{"compound": "Nb in place of one Mo atom 3.1 Å below the Si-terminated tetragonal MoSi2(112) surface", "method": "rev-vdW-DF2", "z(Nb) − z(top atoms of clean surface) [Å]": -3.01, "Nb displacement from the ideal lattice site [Å]": 0.06, "shortest Nb–Si distance [Å]": 2.62, "shortest Nb–Mo distance [Å]": 3.16, "net charge on niobium (Bader partitioning) [e]": 0.69, "maximum host-atom displacement Δr_max [Å]": 0.17}
{"compound": "single Nb_Mo defect on a site 2.3 Å under the stepped (321) surface of Mo", "method": "rev-vdW-DF2", "z(Nb) − z(top atoms of clean surface) [Å]": -2.32, "Nb displacement from the ideal lattice site [Å]": 0.00, "shortest Nb–Mo distance [Å]": 2.59, "net charge on niobium (Bader partitioning) [e]": 0.65, "maximum host-atom displacement Δr_max [Å]": 0.09}
{"compound": "Nb substituting for one Ti atom 2.8 Å beneath the Si/Ti-terminated (131) surface of C54 TiSi2", "system": "shortest axis a, longest axis c", "method": "rev-vdW-DF2", "z(Nb) − z(top atoms of clean surface) [Å]": -2.82, "Nb displacement from the ideal lattice site [Å]": 0.00, "shortest Nb–Si distance [Å]": 2.58, "shortest Nb–Ti distance [Å]": 3.12, "net charge on niobium (Bader partitioning) [e]": 0.72, "maximum host-atom displacement Δr_max [Å]": 0.05}
{"compound": "Nb substituting for one Ni atom 2.0 Å beneath the (111) surface of ferromagnetic Ni", "method": "rev-vdW-DF2", "z(Nb) − z(top atoms of clean surface) [Å]": -1.86, "Nb displacement from the ideal lattice site [Å]": 0.13, "shortest Nb–Ni distance [Å]": 2.48, "net charge on niobium (Bader partitioning) [e]": 1.21, "change in slab magnetic moment [μB]": -4.9, "maximum host-atom displacement Δr_max [Å]": 0.16}